We ran rev-vdW-DF2//r2SCAN+rVV10 on AlMe3 adsorbed on bare monoclinic WO3(001) (coverage 0.92 per nm², reacted: split into AlC2H6 (on O) and CH3 (on O), 1 Al-C bond opened) (remark: not checked against measurements; electrons probably enter the slab's conduction band, so it's sensitive to the cell and method; counts from the monomer, though the vapour can be largely dimers; other products may be lower) and found that its reactive adsorption energy from the gas (negative if exothermic) is -2.44 eV.

We ran PBE0-D3(BJ)//ωB97X-D3(BJ) on dissociative ionization of gaseous Mo(OH)$_{4}$ to Mo(OH)$_{3}$⁺ + OH + 2e⁻ by electron impact (remark: not checked against measurements; a ground state's spin is unsure) and found that its thermochemical threshold energy at 0 K is 11.02 eV.

When SmAlO$_{3}$ in its perovskite form (stress-free, space group Pnma, pseudocubic axes a ≤ b ≤ c, single domain at 0 K and fixed strain) is calculated with DFT (PBEsol), the static permittivity along a is 18.1, the static permittivity along b is 19.6 and the static permittivity along c is 19.6.

When diffusion of tantalum-site silicon via tantalum vacancies in θ-tantalum nitride (No. 187) (path: the lowest for long-range travel within one plane) is calculated with RPBE (remark: not checked against measurements), the lowest principal value of the saddle's elastic dipole less the ground state's orientation average (positive if it expands the crystal) is 5.3 eV, the middle principal value of the saddle's elastic dipole less the ground state's orientation average (positive if it expands the crystal) is 6.3 eV and the highest principal value of the saddle's elastic dipole less the ground state's orientation average (positive if it expands the crystal) is 15.0 eV.